Simulation summary

formula & symmetry & case & method & remark & result & measured \\
\hline
Co$_2$Fe$_6$N & I4/mmm, no. 139 & (101) face, 12.3 Å film & HSE06 & - & calculated E$_g$ 0.0 eV & - \\
zinc telluride & Pmmn, no. 59 & (001) face, 8.6 Å film & r²SCAN & - & mean NN distance 2.563 Å; slab thickness d between the centres of the outermost atoms 9.286 Å; shortest interatomic distance d$_{min}$ 2.501 Å & - \\
Mg4MnSTe4 & I-4 & (100) surface, 4.9 Å film & PBEsol+DMFT & - & largest local d moment surviving at long times in the paramagnet 4.788 μB; largest instantaneous d-shell magnetic moment 4.811 μB & - \\
LiScSi2O6 & C2/c & - & PBEsol & - & E$_f$ -3.0 eV atom⁻¹ & - \\
GaIr$_6$Mo & P4/mmm, no. 123 & - & PBEsol & - & volume per atom 14 Å3/atom & - \\
La4Y4Sn3GeO2 & Amm2 & - & PBEsol & - & average DOS within approximately ±0.4 eV of the Fermi level 0.786 states/eV per atom; energy of mixing ΔE$_{mix}$ (reference states: La$_2$Y$_2$Sn$_2$O and La$_2$Y$_2$Ge$_2$O, both in space group I4/mmm) 6.158 meV atom⁻¹ & - \\
Sb$_8$Te$_3$ & C2/m, no. 12 & - & r2SCAN+rVV10 & - & unit-cell parameter a 7.476 Å; cell parameter along the b axis 4.325 Å; unit-cell edge length c 21.70 Å; density ρ 6.462 g/cm^3; mean NN distance 2.979 Å; average distance between Te and its 3 nearest neighbours 3.067 Å & - \\
Mo$_2$VS$_4$ & P$\bar{1}$, no. 2 & Cr$_{\mathrm{V}}$ center, 1 in 4 & PBEsol & - & spin polarization ratio near the Fermi energy -5.08 %; total spin moment m$_s$ of the cell 0.656 μB; highest spin magnetic moment among all atomic sites 2.293 μB & - \\
AlInZr$_2$ & I$\bar{4}$m2, no. 119 & - & HSE06 & - & average DOS within approximately ±0.4 eV of the Fermi level 0.386 states/eV per atom & - \\
Au$_2$Nb & P6/mmm, no. 191 & Mn$_{\mathrm{Au}}$ center, 1 in 18 & r2SCAN+rVV10 & doubtful & energy of substitution 0.1 eV & - \\
CaSr$_2$Ba$_3$ & Pm, no. 6 & - & PET-OMAD-S (machine-learned potential) & - & polycrystalline shear wave velocity 1.238 km/s; Debye temperature (elastic) 109.2 K & - \\
Al$_2$AgTi & P4mm, no. 99 & (110) face, 6.3 Å film & MS-B86bl & doubtful: it includes the strain energy of another functional's geometry & E$_{surf}$ 1.3 J/m2 & - \\
HfZr2CN2 & I4/mmm & - & LDA & - & calculated E$_g$ 0.0 eV & - \\
La2SiO5 & P21/c & Bi substituting for Si, 1 in 4 & Hartree-Fock & - & total spin moment m$_s$ of the cell 1 μB; highest spin magnetic moment among all atomic sites 0.666 μB & - \\
PbIrNb & F$\bar{4}$3m, no. 216 & - & HISS & - & G$_{Hill}$ 71.96 GPa; VRH-averaged elastic modulus E 191.9 GPa; elastic stiffness coefficient c$_{11}$ 288.8 GPa; elastic stiffness coefficient c$_{12}$ 143.9 GPa; elastic stiffness coefficient c$_{44}$ 71.64 GPa; ν (Hill average) 0.334 & - \\
Nb$_3$B$_4$ & C2/m, no. 12 & - & BEEF-vdW & - & average DOS within approximately ±0.4 eV of the Fermi level 0.306 states/eV per atom & - \\
lanthanum fluoride sulfide & P$\bar{6}$m2, no. 187 & Cl$_{\mathrm{F}}$ center, 1 in 18 & PBEsol & - & energy of substitution 3.8 eV & - \\
chalcopyrite CuAlSe2 & I-42d & S substituting for Se, 1 in 16 & HSE06 & - & calculated largest E$_g$ near the Fermi energy 2.335 eV; calculated ε(lowest unoccupied) − ε(highest occupied) 2.335 eV & undoped CuAlSe2 (I-42d): band gap 2.67 eV (direct) \\
InGaSTe & P-6m2 & Sb substituting for Te, 1 in 8 & TPSSh & - & calculated ε(lowest unoccupied) − ε(highest occupied) 0.000 eV & - \\
YFe4Sn6 & I-42m & (001) surface, 4.7 Å film & BEEF-vdW & - & magnetization M 1.0 μB per atom & - \\
HgMgTe$_2$ & Pmn2$_1$, no. 31 & (100) face, 11.5 Å film & HSE06 & - & IP 5.8 eV & - \\
TiS$_2$I$_2$ & - & Cl$_{\mathrm{S}}$ center (site 1 of 2) in a sheet, 1 in 12 & vdW-DF-C09 & doubtful & IP 5.3 eV & - \\
Ca2Au3Al4Si2 & Cmmm & (110) surface, 8.1 Å film & r²SCAN & - & E$_{surf}$ 1.1 J/m2 & - \\
SnZrS$_3$Se & Pmn2$_1$, no. 31 & sheet, 3 layers & LDA & doubtful & workfunction 6.4 eV & - \\
Sn$_3$HfS$_2$Se$_6$ & Pm, no. 6 & I$_{\mathrm{S}}$ center (next to 1 Hf and 2 Sn), 1 in 4 & r2SCAN+rVV10 & - & energy of substitution 0.0 eV & - \\
RhIr$_4$Nb$_5$ & P4/mmm, no. 123 & - & PET-MAD-S 1.6 (machine-learned potential) & - & E$_f$ -0.6 eV atom⁻¹ & - \\
MnIn2HfO6 & R3 & neutral In vacancy (site 2 of 2), 40-atom cell, from the pure elements & HSE06 & doubtful: it includes the strain energy of another functional's geometry & E$_f$ 4.6 eV & - \\
Ni$_3$PtSi$_4$ & P2$_1$/m, no. 11 & Sb$_{\mathrm{Si}}$ center (next to 6 Ni and 2 Si), 1 in 16 & HSE06 & - & average DOS within approximately ±0.4 eV of the Fermi level 0.226 states/eV per atom & - \\
NbPtGe & Pnma & (001) surface, 15.0 Å film & r²SCAN & - & workfunction 4.5 eV & - \\
GaAl$_3$In$_3$P$_2$As$_5$ & Cm, no. 8 & - & r2SCAN+D3(BJ)-ATM & - & E$_f$ -0.5 eV atom⁻¹ & - \\
Cd$_3$Mg$_2$S$_3$Se$_2$ & Imm2, no. 44 & - & vdW-DF-cx & - & calculated min. direct gap 1.308 eV & - \\
CuBC4N4 & P-43m & W substituting for Cu, 1 in 4 & optB86b-vdW & doubtful: it includes the strain energy of another functional's geometry & energy of substitution 3.3 eV & - \\